Computed values

rupture of the Ti–O linkage of Ti(OH)3–OSi(OH)3 (a molecular model of titanium silicate) on reaction with H3PO4 in water, extra explicit waters: 3, etchant: 1 M, path: new group binds to the metal first
functional: r2SCAN-D4/SMD//B3LYP-D4
remark: this method missed its lab check; includes the metal's uptake of water; the metal may hold too few waters; forms with a further bridge, which can be much lower, were left out
Gibbs energy of the third intermediate relative to the separated reactants (with the bond whole and a new group other than water on the metal, 25 °C): -16.7 kJ/mol
Gibbs energy of the fourth transition state relative to the separated reactants (Ti-O breaks, 25 °C): -2.3 kJ/mol
Gibbs energy of the product complex relative to the separated reactants (25 °C): -26.5 kJ/mol

cleavage of the Si–N bond of the silicon nitride cluster model SiF3-NHSiH3 by H3PO4 in aqueous solution, +1 explicit H2O, [etchant] = 1 M, associative route
functional: ωB97M-V/C-PCM//B3LYP-D4
remark: this method missed its lab check
Gibbs energy of the third intermediate relative to the separated reactants (adduct, 25 °C): -26.1 kJ/mol
Gibbs energy of the fourth transition state relative to the separated reactants (Si-N breaks and 2 H transfers, 25 °C): 19.0 kJ/mol
Gibbs energy of the product complex relative to the separated reactants (25 °C): -52.9 kJ/mol

the aqueous cleavage of the Si-P bond of SiF3-PH2 (a cluster model of phosphorus-doped silicon) by HF, 3 further explicit waters, etchant at 1 mol/L, associative path
functional: ωB97M-V/C-PCM//B3LYP-D4
remark: this method missed its lab check
Gibbs energy of the third intermediate relative to the separated reactants (adduct, 25 °C): -65.4 kJ/mol
Gibbs energy of the fourth transition state relative to the separated reactants (Si-P breaks and H transfer, 25 °C): -42.2 kJ/mol
Gibbs energy of the product complex relative to the separated reactants (25 °C): -81.9 kJ/mol

the aqueous cleavage of the Zr-O bond of Zr(OH)3-OZr(OH)3 (a cluster model of ZrO2) by HF, 6 further explicit waters, etchant at 1 mol/L, a path on which the metal first binds the new group
functional: ωB97M-V/SMD//B3LYP-D4
remark: this method missed its lab check; includes the metal's uptake of water; the metal may hold too few waters; forms with a further bridge, which can be much lower, were left out
Gibbs energy of the third intermediate relative to the separated reactants (with the bond whole and a new group other than water on the metal, 25 °C): -101.4 kJ/mol
Gibbs energy of the product complex relative to the separated reactants (25 °C): -123.3 kJ/mol

aqueous cleavage of the Si-O bond of Si(NH2)3-OSiH3 (a cluster model of silicon oxynitride) by HO2⁻ (keeping its O-O bond), extra explicit waters: 3, etchant: 1 M, mechanism: associative
functional: r2SCAN-D4/SMD//B3LYP-D4
remark: this method missed its lab check
Gibbs energy of the third intermediate relative to the separated reactants (adduct, 25 °C): 7.1 kJ/mol
Gibbs energy of the fourth transition state relative to the separated reactants (Si-O breaks, 25 °C): 46.4 kJ/mol
Gibbs energy of the product complex relative to the separated reactants (25 °C): -10.4 kJ/mol

aqueous-phase attack of the H2PO4⁻ ion that cleaves the Si–N bond of Si(NH2)2(OH)-N(SiH3)2 (a cluster representing silicon nitride), extra explicit waters: 3, etchant: 1 M, mechanism: associative
functional: ωB97M-V/SMD//B3LYP-D4
remark: this method missed its lab check
Gibbs energy of the third intermediate relative to the separated reactants (adduct, 25 °C): 13.1 kJ/mol
Gibbs energy of the fourth transition state relative to the separated reactants (Si-N breaks, 25 °C): 14.6 kJ/mol
Gibbs energy of the product complex relative to the separated reactants (25 °C): -9.8 kJ/mol

the aqueous cleavage of the Si-N bond of Si(NHSiH3)(NH2)2-NHSiH3 (a cluster model of silicon nitride) by HF2⁻ with NH4⁺, 3 further explicit waters, etchant at 1 mol/L, its parts already together, associative path
functional: ωB97M-V/C-PCM//B3LYP-D4
remark: this method missed its lab check
Gibbs energy of the third intermediate relative to the separated reactants (adduct, 25 °C): -43.0 kJ/mol
Gibbs energy of the fourth intermediate relative to the separated reactants (adduct, 25 °C): -2.7 kJ/mol
Gibbs energy of the fifth transition state relative to the separated reactants (H transfer, 25 °C): 0.4 kJ/mol
Gibbs energy of the fifth intermediate relative to the separated reactants (adduct, 25 °C): -3.4 kJ/mol
Gibbs energy of the sixth transition state relative to the separated reactants (Si-N breaks, 25 °C): 1.7 kJ/mol
Gibbs energy of the product complex relative to the separated reactants (25 °C): -51.9 kJ/mol

oxidation of the Al–As bond in the AlAs cluster model AlCl2(H2O)-AsH2 by H2O2 in aqueous solution, 3 additional explicit water molecules, 1 M etchant, stepwise oxidation
functional: r2SCAN-D4/SMD//B3LYP-D4
remark: this method missed its lab check; includes the metal's uptake of water; the metal may hold too few waters
Gibbs energy of the third intermediate relative to the separated reactants (with the bond whole and a new group other than water on the metal, 25 °C): -50.1 kJ/mol
Gibbs energy of the fourth transition state relative to the separated reactants (As-O forms, Al-As breaks and O-O breaks, 25 °C): -19.9 kJ/mol
Gibbs energy of the product complex relative to the separated reactants (25 °C): -404.2 kJ/mol

the aqueous cleavage of the Si-N bond of Si(NHSiH3)2F-NHSiH3 (a cluster model of silicon nitride) by acid hydrolysis with H3O⁺, 3 further explicit waters, etchant at 1 mol/L, associative path
functional: LC-ωPBE-D3(BJ)/SMD//B3LYP-D4
remark: this method missed its lab check
Gibbs energy of the third intermediate relative to the separated reactants (adduct, 25 °C): 32.0 kJ/mol
Gibbs energy of the fourth intermediate relative to the separated reactants (adduct, 25 °C): 6.2 kJ/mol

the aqueous cleavage of the Si-O bond of Si(OSiH3)F2-OSiH3 (a cluster model of SiO2) by F⁻, 4 further explicit waters, etchant at 1 mol/L, associative path
functional: LC-ωPBE-D3(BJ)/SMD//B3LYP-D4
remark: this method missed its lab check
Gibbs energy of the third intermediate relative to the separated reactants (adduct, 25 °C): 30.2 kJ/mol
Gibbs energy of the product complex relative to the separated reactants (25 °C): 3.9 kJ/mol

Si–N acid hydrolysis with H3O⁺(aq) at Si(NH2)2-NH in cyclo-Si(NH2)2NH(SiH2NH)3 (Si3N4 cluster model), extra explicit waters: 3, etchant: 1 M, mechanism: associative
functional: ωB97M-V/C-PCM//B3LYP-D4
remark: this method missed its lab check
Gibbs energy of the third intermediate relative to the separated reactants (adduct, 25 °C): -43.5 kJ/mol
Gibbs energy of the fourth intermediate relative to the separated reactants (adduct, 25 °C): -44.0 kJ/mol
Gibbs energy of the fourth transition state relative to the separated reactants (Si-N breaks, 25 °C): -34.0 kJ/mol
Gibbs energy of the product complex relative to the separated reactants (25 °C): -107.8 kJ/mol

cleavage of the B–O bond in the borosilicate glass model cluster B(OH)2-OSi(OH)3 by aqueous HF, +1 explicit H2O, [etchant] = 1 M, associative route
functional: PBE0-D3(BJ)/SMD//B3LYP-D4
remark: this method missed its lab check
Gibbs energy of the third intermediate relative to the separated reactants (adduct, 25 °C): 40.7 kJ/mol
Gibbs energy of the product complex relative to the separated reactants (25 °C): 10.0 kJ/mol

NH4⁺-assisted Ti–O cleavage by aqueous HF2⁻ in the Ti(OH)3-OTi(OH)3 model of TiO2, 3 more waters included explicitly, 1 mol dm⁻³ etchant with its components already associated, metal first takes up the new ligand
functional: r2SCAN-D4/SMD//B3LYP-D4
remark: this method missed its lab check; includes the metal's uptake of water; the metal may hold too few waters; forms with a further bridge, which can be much lower, were left out
Gibbs energy of the third intermediate relative to the separated reactants (with the bond whole and a new group other than water on the metal, 25 °C): -46.0 kJ/mol
Gibbs energy of the fourth transition state relative to the separated reactants (Ti-O breaks, 25 °C): -25.5 kJ/mol
Gibbs energy of the product complex relative to the separated reactants (25 °C): -33.0 kJ/mol

breaking of the Si-N bond by F⁻(aq) in silicon nitride modeled as the cluster SiF3-NHSi(OH)3, extra explicit waters: 3, etchant: 1 M, mechanism: associative
functional: PBE0-D3(BJ)/SMD//B3LYP-D4
remark: this method missed its lab check
Gibbs energy of the third intermediate relative to the separated reactants (adduct, 25 °C): -51.5 kJ/mol
Gibbs energy of the fourth transition state relative to the separated reactants (Si-N breaks, 25 °C): -35.4 kJ/mol
Gibbs energy of the product complex relative to the separated reactants (25 °C): -53.9 kJ/mol

reaction of the OH⁻ anion with Si(OSiH3)F2–OSiH3 (model compound for SiO2) that cleaves the Si–O linkage in water, extra explicit waters: 6, etchant: 1 M, mechanism: associative
functional: PBE0-D3(BJ)/SMD//B3LYP-D4
remark: this method missed its lab check
Gibbs energy of the third intermediate relative to the separated reactants (adduct, 25 °C): 19.2 kJ/mol
Gibbs energy of the fourth transition state relative to the separated reactants (H transfer, 25 °C): 22.1 kJ/mol
Gibbs energy of the fourth intermediate relative to the separated reactants (adduct, 25 °C): 17.3 kJ/mol
Gibbs energy of the fifth intermediate relative to the separated reactants (adduct, 25 °C): 14.4 kJ/mol
Gibbs energy of the product complex relative to the separated reactants (25 °C): -32.0 kJ/mol

aqueous-phase scission of the silicon–nitrogen bond in SiF3-N(CH3)SiH3 (a molecular model for SiCN) by H3PO4, extra explicit waters: 3, etchant: 1 M, mechanism: associative
functional: PBE0-D3(BJ)/SMD//B3LYP-D4
remark: this method missed its lab check
Gibbs energy of the third intermediate relative to the separated reactants (adduct, 25 °C): -29.3 kJ/mol
Gibbs energy of the product complex relative to the separated reactants (25 °C): -57.2 kJ/mol

Si–N bond cleavage in Si(NH2)(OH)2-NHSiH3 (a silicon nitride cluster model) by HF2⁻ with NH4⁺ in aqueous solution, 3 extra explicit H2O, [preassociated etchant] = 1 M, associative mechanism
functional: ωB97M-V/SMD//B3LYP-D4
remark: this method missed its lab check
Gibbs energy of the third intermediate relative to the separated reactants (adduct, 25 °C): 4.0 kJ/mol
Gibbs energy of the fourth transition state relative to the separated reactants (Si-N breaks, 25 °C): 8.1 kJ/mol
Gibbs energy of the product complex relative to the separated reactants (25 °C): -57.0 kJ/mol

splitting of the Si–O linkage of Si(NH2)2(OH)-OSiH3 (a molecular model of silicon oxynitride) by the H2F3⁻ anion in aqueous media, extra explicit waters: 3, etchant: 1 M, mechanism: associative
functional: r2SCAN-D4/SMD//B3LYP-D4
remark: this method missed its lab check
Gibbs energy of the third intermediate relative to the separated reactants (adduct, 25 °C): -99.3 kJ/mol
Gibbs energy of the fourth transition state relative to the separated reactants (Si-O breaks, 25 °C): -11.2 kJ/mol
Gibbs energy of the product complex relative to the separated reactants (25 °C): -77.2 kJ/mol

the aqueous cleavage of the Hf-O bond of Hf(OH)3-OTi(OH)3 (a cluster model of doped or mixed HfO2) by H2O2 (keeping its O-O bond), 3 further explicit waters, etchant at 1 mol/L, a path on which the metal first binds the new group
functional: LC-ωPBE-D3(BJ)/SMD//B3LYP-D4
remark: this method missed its lab check; includes the metal's uptake of water; the metal may hold too few waters; forms with a further bridge, which can be much lower, were left out
Gibbs energy of the third intermediate relative to the separated reactants (with the bond whole and a new group other than water on the metal, 25 °C): -39.6 kJ/mol
Gibbs energy of the fourth transition state relative to the separated reactants (Hf-O breaks, 25 °C): 1.1 kJ/mol
Gibbs energy of the product complex relative to the separated reactants (25 °C): -30.2 kJ/mol

the aqueous cleavage of the Si-N bond of SiF3-N(CH3)2 (a cluster model of SiCN) by OH⁻, 3 further explicit waters, etchant at 1 mol/L, associative path
functional: PBE0-D3(BJ)/SMD//B3LYP-D4
remark: this method missed its lab check
Gibbs energy of the third intermediate relative to the separated reactants (adduct, 25 °C): -68.7 kJ/mol
Gibbs energy of the product complex relative to the separated reactants (25 °C): -109.7 kJ/mol

water attack on the SiN_x model cluster SiF3-NHSiH3 in the aqueous phase with rupture of the Si–N bond, associative route in pure H₂O, 2 explicit waters in addition to the reactants
functional: ωB97M-V/C-PCM//B3LYP-D4
remark: this method missed its lab check
Gibbs energy of the third intermediate relative to the separated reactants (adduct, 25 °C): 27.1 kJ/mol
Gibbs energy of the fourth transition state relative to the separated reactants (H transfer, 25 °C): 30.7 kJ/mol
Gibbs energy of the fourth intermediate relative to the separated reactants (adduct, 25 °C): -19.1 kJ/mol
Gibbs energy of the product complex relative to the separated reactants (25 °C): -47.4 kJ/mol

the aqueous cleavage of the Si-N bond of Si(OSiH3)2(NH2)-NHSiH3 (a cluster model of silicon oxynitride) by HF with H3PO4, 3 further explicit waters, etchant at 1 mol/L, its parts already together, associative path
functional: PBE0-D3(BJ)/SMD//B3LYP-D4
remark: this method missed its lab check
Gibbs energy of the third intermediate relative to the separated reactants (adduct, 25 °C): -67.9 kJ/mol
Gibbs energy of the fourth transition state relative to the separated reactants (Si-O breaks, 25 °C): -13.4 kJ/mol
Gibbs energy of the fourth intermediate relative to the separated reactants (adduct, 25 °C): -26.7 kJ/mol
Gibbs energy of the fifth transition state relative to the separated reactants (Si-O forms, 25 °C): 3.2 kJ/mol
Gibbs energy of the fifth intermediate relative to the separated reactants (adduct, 25 °C): -41.2 kJ/mol
Gibbs energy of the sixth intermediate relative to the separated reactants (adduct, 25 °C): -51.2 kJ/mol